Compound	Symmetry	Case	Method	Remark	Result
In3GaPSb2As	Pmm2	-3% uniaxial strain along [001]	DFT-PBEsol	-	energy difference ΔE with respect to the unstrained lattice 3.906 meV per atom; σ (uniaxial, tension positive) -1.316 GPa
monoclinic LuNi4Si4Y	No. 12	-	DFT-r2SCAN	-	average DOS within approximately ±0.2 eV of the Fermi level 0.570 states/eV per atom
Pt2RuNiSi4	Pm	at 12 GPa	DFT-PBE	-	average DOS within approximately ±0.2 eV of the Fermi level 0.321 states/eV per atom
orthorhombic MoNbS8W2	No. 25	-	TPSS	doubtful: it includes the strain energy of another functional's geometry	heat of formation -0.85 eV/atom
monoclinic As6SnTi5	No. 12	-	AM05	-	average DOS within approximately ±0.4 eV of the Fermi level 0.623 states/eV per atom
tetragonal HfO6Sr2Zr	No. 123	-	DFT-r2SCAN	-	unit-cell edge length a 4.132 Å; lattice parameter c 8.267 Å; ρ_calc 6.363 g/cm^3; mean nearest-neighbour distance 2.233 Å
tetragonal Hf2O10Zr3	No. 139	-	MACE-MPA-0 (machine-learned potential)	-	modulus of rigidity (Hill average) 90.24 GPa; Hill-averaged Young's modulus 240.2 GPa; elastic stiffness constant C11 354.7 GPa; elastic stiffness constant C12 268.3 GPa; elastic stiffness constant C13 87.89 GPa; elastic stiffness constant C33 536.2 GPa
ZnSiN2	P3m1	+0.75% biaxial strain in the (0001) plane	DFT-PBE	-	minimum optical phonon frequency ω_min at the Γ point (imaginary modes negative) 165.2 cm⁻¹
BaSrF4	R-3m	-	DFT-PBEsol	-	compression modulus 68 GPa
tetragonal IMgScSe2	No. 119	-	DFT-PBEsol	-	atomic volume 28.9 A^3/atom
trigonal HfO8Sn2Ti	No. 156	-	DFT-PBEsol	-	theoretical band gap 3.69 eV
Ge2Si	P3m1	-	DFT (LDA)	-	compression modulus 82 GPa
rhombohedral PbS2Sn	No. 166	-	DFT (LDA)	-	modulus of rigidity (Hill average) 37.72 GPa; Hill-averaged Young's modulus 94.67 GPa; elastic stiffness constant C11 112.1 GPa; elastic stiffness constant C12 31.69 GPa; elastic stiffness constant C13 49.11 GPa; elastic stiffness constant C33 95.37 GPa
rhombohedral C5NbTa4	No. 166	(0001) biaxial strain, ε = +1%	DFT (LDA)	-	average DOS within approximately ±0.2 eV of the Fermi level 0.349 states/eV per atom; energy difference ΔE with respect to the unstrained lattice 4.207 meV per atom; mean in-plane stress σ∥ (positive = tensile) 6.304 GPa
TaNbP2	Pc	-1.5% biaxial strain in the (001) plane	SevenNet-l3i5 (machine-learned potential)	-	atomic volume 15.8 A^3/atom
monoclinic Al3N8Y5	No. 12	lattice fixed to that of Sc5Al3N8	DFT-r2SCAN	-	theoretical band gap 0.15 eV
GeSe	-	free-standing 2D crystal, strained +1.5% along both in-plane axes	DFT (LDA)	-	ionization energy 4.67 eV
hexagonal MoReS8W2	No. 187	-	DFT-r2SCAN	doubtful: it includes the strain energy of another functional's geometry	heat of formation -0.76 eV/atom
Zn2SSe	R-3m	-	DFT-PBEsol	-	atomic volume 17.1 A^3/atom
rhombohedral GaInO4Zn	No. 160	+1% [11-20] uniaxial strain	DFT-PBE	-	atomic volume 12.2 A^3/atom
monoclinic AlGaN2	No. 8	(010) biaxial strain, ε = +1%	DFT-PBE	-	unit-cell edge length a 11.77 Å; unit-cell parameter b 3.156 Å; lattice parameter c 5.545 Å; ρ_calc 4.560 g/cm^3; mean nearest-neighbour distance 1.926 Å; shortest Ga–neighbor distance in the first coordination shell 1.961 Å
monoclinic Li2O3Zr	No. 15	(001) biaxial strain, ε = +3%	rigid-ion Morse (force field)	-	atomic volume 10.5 A^3/atom
monoclinic BiCl3	No. 12	-	PBE+D3(BJ)	without LO-TO splitting	highest-frequency Γ mode without LO–TO splitting 240 cm⁻¹
trigonal Co6Ga2Mn3Sn	No. 164	-	DFT-PBEsol	-	unit-cell edge length a 4.044 Å; lattice parameter c 9.944 Å; ρ_calc 9.157 g/cm^3; mean nearest-neighbour distance 2.428 Å; shortest Mn–neighbor distance in the first coordination shell 2.409 Å; longest Mn–X distance (X = first-shell neighbor) 2.911 Å